* bilayer of H-MoSTe (Te-Mo-S from the bottom) on H-MoSTe (S-Mo-Te from the bottom) sliding from AbA BaB to AbA CbC stacking, sites lettered from the bottom, anions in capitals: optB86b-vdW (remark: not checked against measurements) lattice constant (fixed at the lone layer's) 3.339 Å
* an α-In2Se3-type monolayer of In2O3, relaxed from a polar start, fourfold metal below and sixfold above: LDA (remark: not checked against measurements; another form is lower than the polar one) lattice constant 3.352 Å, thickness between its outer atomic planes 4.79 Å, height of the middle anion above the metals' mean 0.344 Å, out-of-plane 2D polarization (positive upward) -20.59 pC/m, electrostatic potential step (vacuum above minus below) -2.325 V
* bilayer of GaSe-type Ga2SeTe (Se-Ga-Ga-Te from the bottom) on GaSe-type Ga2SeTe (Te-Ga-Ga-Se from the bottom) sliding from AbbA BaaB to AbbA CbbC stacking, sites lettered from the bottom, anions in capitals: LDA (remark: not checked against measurements) lattice constant (fixed at the lone layer's) 3.865 Å, sliding barrier (out of AbbA CbbC stacking) 28.48 meV per unit cell, sliding barrier per area (out of AbbA CbbC stacking) 2.201 meV/Å², sliding barrier (out of AbbA BaaB stacking) 13.54 meV per unit cell, peak interlayer shear stress (out of AbbA CbbC stacking) 498 MPa
* In₂S₃ bilayer (α-In₂Se₃ type) with the upper layer fourfold side down on the lower layer fourfold side up, sliding from AcBbA BcCaB to AcBbA CaAbC, under a vertical pressure of 8 GPa, sites lettered from the bottom, anions in capitals: optB86b-vdW (remark: not checked against measurements; a layer's own planes slip at some shifts, so it may keep its form only by symmetry) lattice constant (fixed at the lone layer's) 3.882 Å, change in the electrostatic potential step (vacuum above minus below) -86.4 mV, switchable 2D polarization (half the magnitude of the change in the vertical dipole per area) 0.383 pC/m
* antiparallel bilayer of CdI2-type ZnBr2 on ZrS2 sliding from AbC AcB to AbC BaC stacking, sites lettered from the bottom, anions in capitals, strained to a common lattice: LDA (remark: not checked against measurements) lattice constant 3.625 Å, change in the electrostatic potential step (vacuum above minus below) -76.8 mV, switchable 2D polarization (half the magnitude of the change in the vertical dipole per area) 0.340 pC/m, sliding barrier (out of AbC AcB stacking) 19.65 meV per unit cell, sliding barrier per area (out of AbC AcB stacking) 1.726 meV/Å², sliding barrier (out of AbC BaC stacking) 4.01 meV per unit cell
* ZrSSe/SnS₂ heterobilayer (ZrSSe on top, ordered Se-Zr-S from the bottom) under interlayer sliding from AbC AcB to AbC BaC stacking, sites lettered from the bottom, anions in capitals, strained to a common lattice: LDA (remark: not checked against measurements) lattice constant 3.638 Å, change in the electrostatic potential step (vacuum above minus below) -211.3 mV, switchable 2D polarization (half the magnitude of the change in the vertical dipole per area) 0.936 pC/m, sliding barrier (out of AbC BaC stacking) 26.54 meV per unit cell, sliding barrier per area (out of AbC BaC stacking) 2.316 meV/Å², sliding barrier (out of AbC AcB stacking) 8.64 meV per unit cell
* a bilayer of PtSSe (S-Pt-Se from the bottom) on GaS sliding from AbbA BaC to AbbA CbA stacking, sites lettered from the bottom, anions in capitals, strained to a common lattice: optB86b-vdW (remark: not checked against measurements) lattice constant 3.608 Å, change in the electrostatic potential step (vacuum above minus below) -117.8 mV, switchable 2D polarization (half the magnitude of the change in the vertical dipole per area) 0.522 pC/m
* a bilayer of PtSSe (S-Pt-Se from the bottom) sliding from AbC AbC to AbC BcA stacking, sites lettered from the bottom, anions in capitals: rev-vdW-DF2 (remark: not checked against measurements) lattice constant (fixed at the lone layer's) 3.628 Å, change in the electrostatic potential step (vacuum above minus below) 106.3 mV, switchable 2D polarization (half the magnitude of the change in the vertical dipole per area) 0.470 pC/m
* 6L WSe₂ stack with AbA BcB AbA CaC BcB CaC stacking, sites lettered from the bottom, anions in capitals: LDA (remark: not checked against measurements) lattice constant (fixed at the lone layer's) 3.252 Å, electrostatic potential step (vacuum above minus below) 63.0 mV, out-of-plane 2D polarization (positive upward) 0.558 pC/m
* parallel bilayer of CdI2-type ZnBr2 on SnS2 sliding from AbC AbC to AbC BcA stacking, sites lettered from the bottom, anions in capitals, strained to a common lattice: optB86b-vdW (remark: not checked against measurements) lattice constant 3.694 Å, change in the electrostatic potential step (vacuum above minus below) -33.5 mV, switchable 2D polarization (half the magnitude of the change in the vertical dipole per area) 0.148 pC/m
* antiparallel bilayer of H-WTe2 sliding from AbA BaB to AbA CbC stacking, sites lettered from the bottom, anions in capitals: optB86b-vdW (remark: not checked against measurements) lattice constant (fixed at the lone layer's) 3.527 Å